DFT results

Formula, Space group, Theory, Result
C8H10N4Se2, C2/c, r²SCAN+rVV10, bulk modulus B0 13 GPa
SrAu4Si2, Cmmm, r2SCAN, strontium 4d density of states at the Fermi energy per eV per strontium atom 0.49; gold 5d density of states at the Fermi energy per eV per gold atom 0.089; silicon 3p density of states at the Fermi energy per eV per silicon atom 0.37
BaCu2Se3, P21/m, r2SCAN, dNN(Cu–Se) 2.34 Å; dNN(Ba–Se) 3.31 Å
TlCrAsO6, C2, r2SCAN, electron effective mass 2.00 m0